Calculated properties

At the r²SCAN+rVV10//rev-vdW-DF2 level, the reaction cyclo[C(C(C)(CH2))CCC(CH3)(O)CHCH]* → cyclo[C(C(C)(CH))CCC(CH3)(O)CHCH]* + H* on Ru(10-11) (remark: not checked against measurements) shows a reaction energy with each species adsorbed separately of -0.01 eV.